crystal	symmetry	case	method	remark	result	experimental value
w-boron nitride	#186	-2.4% uniaxial deformation along [11-20]	PBEsol on HSE06 bands + SOC	-	300 K electron mobility averaged over x, y and z 2819 cm²/Vs; electron mobility along the stress direction at 300 K 2949 cm²/Vs; average electron mobility perpendicular to the stress at 300 K 2753 cm²/Vs; μh (300 K, directional average) 839.7 cm²/Vs; hole mobility along the stress direction at 300 K 1584 cm²/Vs; average μh normal to the stress axis at 300 K 467.8 cm²/Vs	BN (zincblende, F-43m): electron mobility = 200 cm²/(V s) (n-type, highest achieved, donor density 6e16 cm-3); unstrained BN (cubic, F-43m): hole mobility = 500 cm²/(V s) (300 K)
Ga1 In1 Li2 O4	#82	P = 6 GPa	DFT (r2SCAN)	without LO-TO splitting	highest-frequency Γ mode without LO–TO splitting 685 cm-1	-
Fe1 Ga2	#70	-	SevenNet-0 (machine-learned potential)	-	GH 30.75 GPa; E_Hill 84.87 GPa; max. Γ phonon freq. (computed cell) 231.9 cm-1; Poisson's ratio from the Hill-averaged bulk and shear moduli 0.380; vL (polycrystal) 4.428 km/s; polycrystalline transverse sound velocity 1.949 km/s	-
Cs1 In1 Se1	#63	-	DFT-PBEsol	-	bulk modulus B 22 GPa	-